Simulation summary

| crystal | symmetry | theory | result |
|---|---|---|---|
| orthorhombic GdTiO₃ (301) | Pnma, No. 62 | r2SCAN | surface energy per unit area 1.47 J m-2 |
| tetragonal BaAu₃Ga₄ | P4/mmm, No. 123 | r2SCAN | density 9.73 g/cm3; signed distance to the hull of all other phases (positive above) -4 meV atom⁻¹; E_coh 3.44 eV per atom; Fermi-level density of states 0.36 per eV per atom |
| tetragonal LiSr₂IrO₆ | I4/m, No. 87 | r2SCAN | E_form -2.02 eV per atom |
| triclinic Tl₄Y₇UCl₂₈ | P1, No. 1 | r2SCAN+rVV10 | bulk modulus K 23 GPa |